{"compound": "cubic Ta₆WRh", "space_group": "Pm3̄", "method": "DFT (r2SCAN)", "enthalpy of formation [eV per atom]": -0.2}
{"compound": "monoclinic Cs₃Pm₂ErTe₆", "space_group": "C2/m", "method": "r2SCAN+rVV10", "enthalpy of formation [eV per atom]": -1.7}
{"compound": "rhombohedral Sr₂AuN", "space_group": "R3̄m", "method": "DFT (r2SCAN)", "enthalpy of formation [eV per atom]": -0.7}
{"compound": "Ca3Ge4", "space_group": "P63/m", "method": "DFT (r2SCAN)", "enthalpy of formation [eV per atom]": -0.7}